First-principles data

When the initial uptake of dichlorobis(cyclopentadienyl)hafnium after the inhibitor bis(dimethylamino)dimethylsilane (100 Pa; a layer with a one-molecule gap in each cell wherever it stays) on bare W(110) as against amorphous SiO2 with 4.1 × 10¹⁴ OH/cm² (gas-phase precursor at a pressure of 10 Pa) is calculated with transition-state theory on r2SCAN+rVV10 (no better than guessing on published processes) (remark: this method missed its lab check on sticking probabilities; first steps on ideal surfaces, not a film's selectivity; one patch of a glass that a learned potential made; the reference surface relaxed to a lower form; the slab has a lower form; this approach missed its lab check on selectivity; uptake on SiO2 may be too high; uptake on W(110) may be too high), the log10 of the uptake rate ratio of W(110) to SiO2 at 150 °C is 10.7 and the log10 of the uptake rate ratio of W(110) to SiO2 at 250 °C is 9.8.